Calculated properties

When a C atom (in C5H5; bonded to H and 2 C, and to Ge of the surface) of the adsorbed product of the step MgCp2 → Mg(C5H5)* + C5H5* on pristine p(2×2)-reconstructed Ge(100) with buckled dimers (coverage 0.78 × 10¹⁴ cm⁻²) is calculated with HSE06 ΔSCF on r²SCAN+rVV10 geometries (remark: not checked against measurements; the product may have lower forms), the chemical shift of the C 1s binding energy against C with H, 2 C and Mg neighbours in magnesocene vapour is -0.60 eV. When the etch step (*CH2)2(*O)SiF + HF(g) + NH3(g) → (*CH2)2SiF2 + *OH + NH3(g) (HF breaking the Si-O back bond, with NH3 as the proton's relay; CH2 in place of two of the site's O neighbours) on α-cristobalite SiO2(101) surface with 4.9 single silanols/nm² (simulation box with 1.63 nm² in-plane area) is calculated with transition-state theory on r²SCAN+rVV10 (remark: this method missed its lab check on barriers), the log₁₀ of the surface reaction rate constant k (s⁻¹) from the adsorbed state at 25 °C is -18.5, the log₁₀ of the surface reaction rate constant k (s⁻¹) from the adsorbed state at 250 °C is -6.1 and the log₁₀ of the surface reaction rate constant k (s⁻¹) from the adsorbed state at 600 °C is 0.5. We ran HSE06 on r²SCAN geometries on the F-43m ZnSe host with lithium incorporated at 3.12% of the zinc lattice positions (6.9×10²⁰ cm⁻³) (regularly spaced neutral dopants, constrained to the pristine r2SCAN cell, no SO coupling) (remark: this method missed its lab check) and found that its computed band gap change of the undoped host at the same hole concentration in a jellium background is -0.003 eV, its increase in the absorption threshold energy on adding the same number of holes to the undoped host in jellium is 0.280 eV, its conductivity effective mass of the undoped host with an equal hole concentration in jellium is 0.668 m₀ and its unscreened plasma energy of the pristine host with as many holes and a uniform compensating background charge is 1.19 eV. We ran HSE06 + one-dimensional multiphonon theory on a H interstitial (H_i) in C-type scandium oxide (overall spin moment 1 μB when the defect charge is 0, 0 μB when it is -1) (remark: one charge is never the lowest (negative U); from an extrapolated curve; other routes probably dominate; depends on where the coupling is taken; such values missed their lab check badly, and real capture can be far faster) and found that its σ_p(T = 300 K) for direct multiphonon capture of a hole at a defect of charge -1 is 1.5e-15 cm², its σ_p(T = 150 K) for direct multiphonon capture of a hole at a defect of charge -1 is 1.8e-15 cm², its σ_p(T = 450 K) for direct multiphonon capture of a hole at a defect of charge -1 is 1.6e-15 cm², its hole capture coefficient C_p at 300 K by direct multiphonon capture, initial charge state -1 is 6.6e-09 cm³/s and its E_a(σ_p) near 300 K, q = -1 before capture is 0.00 eV. When an O atom (bonded to 2 In and 1 Ga; 3.62 Å from the defect) at interstitial H (charge -1; as a hydroxyl; nearest metals Zn at 2.3 Å, Zn at 2.4 Å, Ga at 2.5 Å, Ga at 2.6 Å and Zn at 2.7 Å) in In-Ga-Zn oxide (amorphous, 2:3:1 metal atomic ratio) is calculated with HSE06 on r²SCAN geometries (remark: such values missed their lab check; a learned potential made the glass; metals trap two of the electrons, and in HSE06 such forms are almost never as stable as charge +1), the C_Q (e²qQ/h) of ¹⁷O is 5.65 MHz. When a Fe interstitial (Fe_i) in c-boron nitride (net charge: -1, unpaired electrons: 1, free-carrier scattering omitted) is calculated with r²SCAN + T-matrix and Boltzmann transport (remark: this method missed its lab check on dopants that give free carriers; the defect's scattering is probably a little low; leaves out scattering by the defect's spin or reorientation; may not be converged in the phonon mesh; rough, as it's largely extrapolated to long waves), the κ_lat(300 K) at a defect concentration of 1×10²¹ cm⁻³ is 66.1 W/mK. We ran r²SCAN on r²SCAN+rVV10 geometries on intact adsorbed NH3 on amorphous Si3N4 surface bearing 4.3 F nm⁻² and 4.3 NH nm⁻² (coverage 0.86 × 10¹⁴ cm⁻²) (remark: one small patch, and a learned potential made the glass; the surface is metastable, as it has a lower form) and found that its adsorbate-induced vacuum level shift relative to the adsorbate-free surface is -0.70 eV. We ran G₀W₀@r²SCAN + r²SCAN+rVV10 relaxation energies on interstitial Au in stibnite Sb2S3 [Pnma] (remark: a lower state may be missing; spin-orbit coupling matters here, and is left out; less sure for a partly filled d or f shell; a charge may not be stable; not converged with the cell's size; not checked against measurements) and found that its (+3/+1) transition level above the valence band is 0.13 eV. We ran rev-vdW-DF2 on the band of the antisymmetric N-H stretch of weakly hydrogen-bonded NH2 bonded to Al (2 modes per cell) at the reacting site after the step N-H* + N-Hf(NH2)3* → (N)2Hf(NH2)2* + NH3 (earlier: HfCl4 binds at N-H and loses Cl as HCl, then NH3 replaces the grafted group's Cl with NH2, releasing HCl (three times)) on AlN(10-10) slab with a single H adsorbed on every top-layer N and a single NH2 on every top-layer Al (computational cell 0.9 nm² in area) (remark: the product may have lower forms) and found that its average length of the bonds undergoing the stretching vibration is 1.021 Å. We ran r²SCAN+rVV10 on a freestanding ZrO2 membrane with (100) faces and 6 cation layers, derived from the polar oIII polymorph (Pca2_1) (1 Zn_Zr (2nd cation layer) + 1 V_O per 1×2 cell, cell area 51 Å², clean slab, polar axis ∥ [001]) (remark: not checked against measurements; the k-mesh can miss a band edge) and found that its ionisation potential of the dopant-side surface is 7.79 eV, its IP (far surface) is 7.59 eV, its electron affinity E_ea of the film face nearer the dopant atoms is 3.79 eV, its far-side electron affinity is 3.59 eV and its computed energy band gap (counting any surface states) is 4.00 eV. We ran DFT-r2SCAN on the Be-vacancy pair (BeIn–VP) in zinc blende indium phosphide [F-43m, no. 216] (charge 0, Cs symmetry, local vibrational mode: the 3rd highest of 9) (remark: less sure, as it changed much with one k-point; may lie within the host's longitudinal optical band) and found that its harmonic vibrational frequency is 347 1/cm. We ran r²SCAN with HSE06 band edges + a hydrogenic model with r²SCAN's band mass on interstitial Ag in alpha-quartz GeO2 [P3121] (in the growth that favours it most, with chemical potentials relative to the elements of 0 eV for Ag) (remark: a lower state may be missing; not checked against measurements) and found that its E_form at the VBM (q = 0) is 3.45 eV. We ran rev-vdW-DF2 on the band of the symmetric C-H stretch of CH3 bonded to O (one mode per cell) at the reacting site before the step OMe* → O* + CH3* (earlier: OMe is adsorbed alone) on clean Mo(110) (computational cell 1.1 nm² in area) (remark: not checked against measurements) and found that its I_IR per cell (E ⊥ surface) is 18 km/mol. When Si on C's site next to interstitial H in C [Fd-3m] (net spin 1 μB at charge 0 and 0 μB at charge -1, in a metastable form at charge -1) is calculated with DD-r²SCAN (remark: the pair isn't bound at some charges; such values missed their lab check), the relaxation energy in charge state 0, from the equilibrium geometry of charge state -1 is 0.16 eV, the Huang-Rhys parameter for charge state 0, from the relaxed geometry of charge state -1 is 1.5, the effective phonon energy ħΩ in charge state 0, along the 0/-1 configuration coordinate is 103 meV, the relaxation energy in charge state -1, from the equilibrium geometry of charge state 0 is 0.16 eV, the Huang-Rhys parameter for charge state -1, from the relaxed geometry of charge state 0 is 1.6 and the effective phonon energy ħΩ in charge state -1, along the 0/-1 configuration coordinate is 103 meV. We ran DFT-r2SCAN on a Zn atom (bonded to 4 O; 3.64 Å from the defect) at interstitial H (charge -1; as H on metal; nearest metals Ga at 1.5 Å, Zn at 2.1 Å, Ga at 2.7 Å, Zn at 2.9 Å and Ga at 3.1 Å) in amorphous Ga-Zn oxide (Ga:Zn = 1:1) (remark: not checked against measurements; a learned potential made the glass; usually not the lowest form at this charge; without the cell's charged background, about 0.2 eV higher per unit of positive charge; with the core hole its sign may differ) and found that its Zn 1s BE shift (initial state only) vs. mean Zn BE of the defect-free film is 0.14 eV and its initial-state ΔBE(Zn 1s) vs. the same atom without the defect is 0.00 eV. When an O atom (bonded to 2 Hf at 1.90 to 1.99 Å with an angle of 116°; 3.6 Å from the defect's centre; 0.2 Å into the monoclinic HfO2 from the interface) at Y on Hf's site (charge -1; 0.9 Å into the monoclinic HfO2 from the interface) in a stack of monoclinic HfO2(001) on amorphous SiO2 is calculated with PBEsol ΔSCF on HSE06 geometries (remark: atoms' shifts narrowly missed their lab check; one small model of the interface), the ΔBE of O 1s (reference: mean line inside monoclinic HfO2, defect absent) is -1.17 eV, the initial-state term of ΔE_B(O 1s) relative to the mean E_B inside defect-free monoclinic HfO2 is -1.23 eV and the final-state binding-energy shift ΔE_final of O 1s w.r.t. the interior average of pristine monoclinic-phase HfO2 is 0.06 eV. When the reaction Al(CH3)3* → Al(CH3)2* + CH3* on Al/Sc-terminated Al3Sc(111) precovered with 7.7 Br per nm² (1.16 nm² cell) is calculated with harmonic transition-state theory on rev-vdW-DF2 (remark: this method missed its lab check on clean surfaces' barriers; may be too fast, as any rise to the separated fragments isn't counted), the log10 k_f(200 °C) in s⁻¹ is -8.7, the log10 k_f(300 °C) in s⁻¹ is -5.5, the log10 k_f(400 °C) in s⁻¹ is -3.3 and the log10 of the reactive uptake coefficient at 300 °C, excluding site blocking by the layer is -18.0. We ran r²SCAN+rVV10 on W/Cu(100) (single W adatom, 0.25 ML S) (remark: the adatom is metastable, as it's lower once it enters or rearranges the surface; the added element's arrangement is assumed) and found that its d(ad–S), shortest, most stable site is 2.24 Å, its perpendicular height over the clean surface's highest atom, in the most favorable site is 0.17 Å, its Bader charge at the most stable site is 1.15 e and its abs(m_s) of the adatom from Hirshfeld partitioning, lowest-energy adsorption site is 0.00 μB. When the reaction Si-O + HBr → Si-Br + H-O of one molecule with one Si-O bond in amorphous Si4O5N2 (at one 1.62 Å bond picked for a low transition state, with the attacked Si bonded to 2 O and 2 N, and the leaving O to 2 Si at an angle of 132° to the bond) is calculated with r²SCAN on r²SCAN+rVV10 geometries (remark: not checked against measurements; a learned potential made the glass), the relative energy ΔE of the reactant complex (free gas + empty glass = 0) is -0.07 eV. When the B-Zn pair (BGa–ZnGa) in wurtzite gallium nitride [P63mc, no. 186] (charge 0, spin 1/2, about C1 symmetry, nucleus: Ga with 4 N at 1.92 to 1.94 Å, 1.94 Å from the atom with the most spin) is calculated with DD-PBE0 on HSE06 geometries, the ⁶⁹Ga quadrupolar coupling constant C_Q is 12.0 MHz and the local spin population from Voronoi analysis is -0.002 electrons. When nickel germanide [Pnma, no. 62] (MnP structure with b < a < c, under uniaxial tensile stress in the [010] direction) is calculated with RPBE (remark: the same calculation in r2SCAN missed its lab check), the ideal tensile strength (first maximum of the true stress) is 12.3 GPa. When the mean spectrum of 8 random O atoms in In-Ga-Zn oxide (amorphous, 10:1:1 metal atomic ratio) (pristine, quenched model 7, 1 eV broadening, energies calibrated against the measured ZnO peak) is calculated with r²SCAN with half a core hole (remark: such values missed their lab check; a learned potential made the glass), the E_onset (O K-edge, σ = 0.25 Mb) is 531.34 eV, the intensity-weighted mean energy of the O K-edge absorption (528–548 eV) is 538.55 eV, the O K-edge XAS peak position (1st of 2 peaks) is 533.5 eV and the O K-edge absorption peak energy (2nd of 2 peaks) is 538.9 eV. We ran rev-vdW-DF2 on an ordered monolayer of the sulfonic acid C18H38O3S (R-SO3H → RSO3* + H*, R = octadecyl, H* on a surface anion) on bare TiO2(110) in the rutile structure (5.23 molecules/nm², 2 per cell) (remark: this kind of calculation missed its lab check; sensitive to the slab's thickness; not every molecule is bonded to the surface; protons moved, so the layer isn't quite the equation's product) and found that its monolayer height, measured from the uncoated surface's highest atom to the molecules' highest atom with H omitted is 23.4 Å. We ran DD-r²SCAN on Zr incorporated on the Hf sublattice (ZrHf) in hafnium oxide [Pca21, no. 29] (overall spin moment 0 μB when the defect charge is 0, 1 μB when it is -1) (remark: such values missed their lab check) and found that its relaxation energy in charge state 0, from the equilibrium geometry of charge state -1 is 1.02 eV, its Huang-Rhys parameter for charge state 0, from the relaxed geometry of charge state -1 is 21, its effective phonon energy ħΩ in charge state 0, along the 0/-1 configuration coordinate is 41 meV, its effective phonon energy ħΩ in charge state -1, along the 0/-1 configuration coordinate is 38 meV and its PL band width W(0 K) for hole capture by the -1 state is 0.56 eV.